Simulation summary

HSE06 hybrid DFT gives LuBr2Cl [C2/m] a calculated VBM–CBM gap of 5.22 eV.

r2SCAN meta-GGA predicts that AcBeZrN3 [P21/m] has a calculated VBM–CBM gap of 0.79 eV.

r2SCAN meta-GGA gives Nb2MoRu [Fm-3m] a calculated VBM–CBM gap of 0.00 eV.

HSE06 hybrid DFT predicts that CaAgMnCl6 [P-31c] has a calculated VBM–CBM gap of 0.00 eV.

r2SCAN meta-GGA predicts that YHf2Rh2 [I4/mmm] has a calculated VBM–CBM gap of 0.00 eV.

HSE06 hybrid DFT predicts that LiRuF5 [C2/c] has a calculated VBM–CBM gap of 2.69 eV.

HSE06 hybrid DFT gives FrGeH3 [Pmn21] a calculated VBM–CBM gap of 2.61 eV.

r2SCAN+rVV10 gives InGaSe3 [C2/m] a calculated VBM–CBM gap of 0.98 eV.

HSE06 hybrid DFT gives RbFePaO5 [C2/c] a calculated VBM–CBM gap of 1.65 eV.

HSE06 hybrid DFT predicts that Co2Ni8Pt [C2/m] has a calculated VBM–CBM gap of 0.00 eV.

HSE06 hybrid DFT predicts that Ag5GaBr8 [I-4m2] has a calculated VBM–CBM gap of 2.82 eV.

HSE06 hybrid DFT gives Li3YSe3 [R-3] a calculated VBM–CBM gap of 3.41 eV.

r2SCAN meta-GGA predicts that Ba6Pt2S [R-3] has a calculated VBM–CBM gap of 0.00 eV.

HSE06 hybrid DFT gives Ca2Mn2P2N [C2/m] a calculated VBM–CBM gap of 0.00 eV.

HSE06 hybrid DFT gives Na3Sm2TmS6 [C2/m] (remark: 4f levels left out) a calculated VBM–CBM gap of 3.16 eV.

HSE06 hybrid DFT predicts that RbCaIrH6 [F-43m] has a calculated VBM–CBM gap of 4.42 eV.